{"formula": "missing O atom with N added, near the boundary of amorphous SiO2 on amorphous InGaZnO4", "case": "within non-crystalline InGaZnO4, 2.2 Å from interface no. 2", "xc": "r2SCAN", "remark": "one site in one model; a metastable level in HSE06; the glass itself may hold the carrier; the passivant doesn't stay bonded at the defect; the defect moves or rebonds away from this site; includes a wider rearrangement of the stack; an unsure charge correction; the same calculation in HSE06 missed its lab check", "ε(+4/+3) − E_VBM, a-InGaZnO4 [eV]": 0.99}